Calculations on gaseous C3F8 (name: octafluoropropane) with binary-encounter-Bethe (BEB) theory on Hartree-Fock orbitals with an ωB97M-V threshold (remark: its ionization threshold is unsure) yield a peak total electron-impact ionisation cross-section of 11.0 Å².
With binary-encounter-Bethe (BEB) theory on Hartree-Fock orbitals with an ωB97M-V threshold, we obtain for gaseous Sn(SH) (name: (sulfanyl)tin) (remark: not checked against measurements) a peak total electron-impact ionisation cross-section of 9.21 Å² and an electron energy at the peak of the ionisation cross section of 50 eV.